First-principles data

dissociation of adsorbed CH3O into HCHO* and H* on Al-terminated Al3Ti(110) by RPBE//rev-vdW-DF2 (remark: not checked against measurements) => surface reaction energy ΔE, each adsorbate in its own cell 1.20 eV
reaction Ir(Me-amd)(CO)2* → Ir(CO)2* + Me-amd* on Ir(111), Me-amd: N,N'-dimethylacetamidinate by optB88-vdW//rev-vdW-DF2 (remark: this method puts whole depositions too far uphill) => surface reaction energy ΔE, each adsorbate in its own cell -0.16 eV
reaction Co(iPr-amd)2* + H* → Co(iPr-amd)* + HiPr-amd* on Co(0001), HiPr-amd: N,N'-diisopropylacetamidine, iPr-amd: N,N'-diisopropylacetamidinate by optB88-vdW//rev-vdW-DF2 (remark: this method puts whole depositions too far uphill) => surface reaction energy ΔE, each adsorbate in its own cell -0.04 eV
α-cristobalite SiO2(101) with 4.9 Q3 silanols (single Si-OH) per nm², reaction O-Hf(NEtMe)3* + OH → O-Hf(NEtMe)2(NMeCHMe)* + H2O (hydrogen abstraction by a radical; following O-H* + Hf(NEtMe)4 → O-Hf(NEtMe)3* + HNEtMe; the grafted Hf is bonded to one O and one OH of the surface), A = 1.63 nm² per surface cell by rev-vdW-DF2//r²SCAN+rVV10 (remark: not checked against measurements) => reaction energy from separated reactants to separated products -1.47 eV
Si(100)-(2×1):F with one F on each dimer atom, etch step (*Si)GeF3 + F(g) → *Si• + GeF4(g) (F• breaking the last Ge-Si back bond, from the Ge side; once the site has reacted with 2 F2; Ge in place of the reacting Si atom), surface area of 1.18 nm² per cell by HSE06-D3(BJ)//r²SCAN+rVV10 with a ωB97M-V cluster correction (remark: not checked against measurements) => reaction energy from the separated reactants to the separated products -2.75 eV
detachment of NO from surface-bound Mo(NO), with both NO and Mo staying adsorbed, on Mo(110) by optB88-vdW//rev-vdW-DF2 (remark: this method puts whole depositions too far uphill; a ligand is bound by another atom than usual) => surface reaction energy ΔE, each adsorbate in its own cell -0.01 eV
the reaction RhCl(CO)2* + Zn* → Rh(CO)2* + ZnCl* on Rh(111) by rev-vdW-DF2 (remark: this method puts whole depositions too far uphill) => surface reaction energy ΔE, each adsorbate in its own cell 0.00 eV
amorphous HfO2 with 6.7 OH/nm², reaction [C6H5S]* + HfCl4 → Cl* + [C6H5S]HfCl3 at a full inhibitor layer of benzenethiol (bound by PhSH + OH* → C6H5S* + H2O; 4.2 per nm²), less one molecule per cell,, A = 1.19 nm² per cell by optB88-vdW//r²SCAN+rVV10 (remark: not checked against measurements; one patch of a glass that a learned potential made) => reaction energy from the separated reactants to the separated products 0.23 eV